Simulation summary

At the r²SCAN+rVV10 level, the ligand transfer F* + HBr → Br* + HF, which hands Br to a top Hf atom (originally bonded to 6 F) on (100) HfF₄ surface (lateral cell area of 1.52 nm²) (remark: not checked against measurements) shows a pre-reaction adsorption energy, negative for a bound state of -0.70 eV, an energy of reaction between the separated reactants and the separated products of 0.24 eV, a ΔE_rxn (separated reactants → adsorbed products, before desorption) of -0.32 eV and an E_des(product) of 0.56 eV.
According to hybrid DFT (HSE06), Ge_3≡Ge• with added F near the interface of nitrided GeO₂ on Ge(001) (0.9 Å deep in Ge, measured from interface 2) (remark: one site in one model; a metastable level; a lower structure may be missing; the defect moves or rebonds away from this site; this method missed its lab check) has an ε(-1/-2) − E_VBM, Ge of 0.42 eV.
According to HSE06 (relaxed in HSE06), fluorine substituting for oxygen in amorphous gallium zinc oxide with Ga:Zn = 2:1 (mean over sites, Fermi level at the conduction band minimum, against ½F₂ and ½O₂) (remark: a learned potential made the glass; not checked against measurements) has an E_form, charge state +1 of -0.04 eV and an E_form, charge state -1 of 0.44 eV.
At the rev-vdW-DF2//r²SCAN+rVV10 level, 29.8 O/nm² adsorbed on the initially bare 4H-SiC (11-20) surface (lateral cell area of 1.07 nm²) (remark: a rebuilt layer, which a real surface needn't reach; r2SCAN+rVV10 missed its lab check on level shifts) shows a shift of the vacuum level from the unmodified surface, relative to the potential deep in the slab of 1.32 eV.
According to hybrid DFT (HSE06), an O vacancy with added F near the interface of orthorhombic Hf₀.₅Zr₀.₅O₂(100) on amorphous SiO₂ (within non-crystalline SiO₂, 1.9 Å from interface no. 1) (remark: one site in one model; not checked against measurements) has a binding energy (positive if bound) relative to interstitial F 5.9 Å into the amorphous SiO2 (Fermi level at mid-gap of orthorhombic Hf0.5Zr0.5O2) of 2.67 eV and a binding energy (positive if bound) relative to interstitial F 5.9 Å into the amorphous SiO2 (Fermi level at the CBM of orthorhombic Hf0.5Zr0.5O2) of 1.57 eV.
According to DFT (r2SCAN), a Ga atom (bonded to 4 O; 3.45 Å from the defect) at an O vacancy holding two H (charge 0; as two H on metals; the missing O was bonded to 3 Ga; nearest metals Ga at 1.7 Å, Ga at 2.1 Å, Ga at 2.9 Å, Ga at 3.2 Å and Ga at 3.5 Å) in amorphous Ga₂O₃ (remark: not checked against measurements; a learned potential made the glass; with the core hole its sign may differ) has a ΔEB(Ga 1s, initial state) with respect to the pristine-film Ga average of -0.16 eV and an initial-state Ga 1s core-level shift (CLS) from the same atom's binding energy in the pristine structure of -0.18 eV.
At the CCSD(T)//ωB97X-D3(BJ) level, the gas-phase dissociation MoEtCl4 → MoEtCl3 + Cl (remark: not checked against measurements; some of this molecule's thresholds have a large triples correction) shows a bond dissociation energy (BDE) at 0 K of 2.20 eV.
According to DFT (r2SCAN), an In atom (bonded to 5 O and 1 H; to 6 O without the defect; 1.97 Å from the defect) at an O vacancy holding one H (charge +1; as H on metal; the missing O was bonded to 1 In, 2 Ga and 1 Zn; nearest metals Ga at 1.8 Å, Zn at 1.8 Å, In at 2.2 Å, Ga at 2.9 Å and In at 3.7 Å) in amorphous mixed oxide of indium, gallium and zinc in the atomic proportions 2:1:1 (remark: such values missed their lab check, which had only other elements; a learned potential made the glass) has a ¹¹⁵In NMR quadrupolar coupling parameter C_Q of 224 MHz and a η (EFG) of 0.31.
At the DFT (r2SCAN) level, an O vacancy near the interface of orthorhombic HfO2(100) on amorphous SiO2 (1.9 Å into the amorphous SiO2 from interface 1, total charge +1, reaction: Si-H-Si → Si-Si + H on a nearby anion) (remark: one path at one site in one model; only H's modes are counted; not checked against measurements) shows a zero-point energy of the transition state minus that of the reactant state, with hydrogen of -0.077 eV, a ΔE_ZPE‡ (forward, D) of -0.055 eV, a zero-point vibrational energy correction to the reverse activation barrier, ordinary hydrogen (¹H) of -0.147 eV, a zero-point contribution to the barrier of the back reaction with deuterium of -0.104 eV, a zero-point vibrational energy (ZPVE) correction to the energy of reaction, with H of 0.069 eV and a zero-point energy correction to the reaction energy, with deuterium of 0.049 eV.
According to ωB97M-V//r²SCAN+rVV10, the reaction In* + 3 F* + PEt3(g) → In vacancy + InF3(PEt3)(g) at a top In atom (originally bonded to 6 F) on (01-12) InF₃ surface (lateral cell area of 1.17 nm²) (remark: not checked against measurements) has a ΔE_rxn per atom removed (overall reaction) of 3.06 eV.
At the DFT (r2SCAN) level, tetragonal Al₃Ta (I4/mmm) (D0₂₂, shear on (001) in the [010] direction under P = 4 GPa, remaining stresses relaxed, stress and strain relative to the hydrostatic reference) shows a Cauchy shear stress at 1.4% shear strain of 1.79 GPa, a Cauchy shear stress at 3.5% shear strain of 4.43 GPa, a Cauchy shear stress at 7% shear strain of 8.64 GPa, a Cauchy shear stress at 10.5% shear strain of 12.4 GPa, a Cauchy shear stress at 14% shear strain of 15.7 GPa and a Cauchy shear stress at 17.5% shear strain of 18.2 GPa.
According to hybrid DFT (HSE06), the (Ge_Si–Cuᵢ) defect complex in α-quartz O₂Si (P3₂21) (most stable configuration of each charge state) (remark: the supercell may bias an open shell's anisotropy; not checked against measurements) has a Fermi level above EV at which the stable charge state changes between +2 and +1, for a hydrostatic volume change of -1.5% of 1.529 eV, a Fermi level above EV at which the stable charge state changes between +2 and +1, for a hydrostatic volume change of +1.5% of 1.465 eV, a (+2/+1) charge transition level above the VBM at -2% biaxial strain in the (001) plane of 1.543 eV, a (+2/+1) charge transition level above the VBM at +2% biaxial strain in the (001) plane of 1.429 eV, a (+2/+1) charge transition level above the VBM at -1% strain under uniaxial stress along [100], most favorable defect orientation of 1.526 eV and a (+2/+1) charge transition level above the VBM at +1% strain under uniaxial stress along [100], most favorable defect orientation of 1.489 eV.
According to r²SCAN ΔSCF on r²SCAN+rVV10 geometries, a C atom (bonded to H and 2 C) of intact adsorbed 2,2,6,6-tetramethyl-3,5-heptanedione (enol) on amorphous Al2O3 with 7.2 OH per nm² (coverage 0.45 per nm²) (remark: its lab check passed, but had no case like this; one small patch, and a learned potential made the glass; the surface is metastable, as it has a lower form) has a BE(C 1s) relative to E_vac of the surface prior to adsorption (single-line experimental calibration) of 290.05 eV.
According to ωB97M-V/SMD//B3LYP-D4, the aqueous cleavage of the Si-O bond of Si(CH2Cl)(CH3)2-OSiH3 (a cluster model of a silylated oxide or low-k film) by HF (3 further explicit waters, etchant at 1 mol/L, associative path) (remark: this method missed its lab check) has a Gibbs free energy of the reactant complex relative to the separated reactants at 25 °C of 31.3 kJ mol⁻¹, a Gibbs free energy of the intermediate (adduct) relative to the separated reactants at 25 °C of 99.8 kJ mol⁻¹ and a G_rel of the product complex (25 °C, reference: infinitely separated reactants) of 21.3 kJ mol⁻¹.
At the r²SCAN ΔSCF on r²SCAN+rVV10 geometries level, an N atom (in C2H5N; bonded to 2 C, and to 2 Rh of the surface) of the adsorbed product of the step NMe2* → MeN=CH2* + H* (earlier: NMe2 is adsorbed alone) on bare (111)-oriented rhodium surface (adsorbed at a surface density of 1.01 × 10¹⁴ per cm²) (remark: its lab check passed, but had no case like this; the product may have lower forms) shows a N 1s binding energy (referenced to the Fermi level, calibrated to one measured line) of 398.22 eV.
At the LAK on r²SCAN geometries level, a Ga atom (bonded to 5 O; 3.86 Å from the defect) at an O vacancy holding one H (charge +1; as H on metal; the missing O was bonded to 3 Ga and 1 Zn; nearest metals Ga at 1.8 Å, Ga at 2.0 Å, Ga at 2.4 Å, Zn at 2.6 Å and Ga at 3.6 Å) in amorphous mixed oxide of indium, gallium and zinc in the atomic proportions 1:4:1 (remark: such values missed their lab check; a learned potential made the glass; the sign means little, as η is near 1) shows a C_Q(⁷¹Ga) of 12.1 MHz.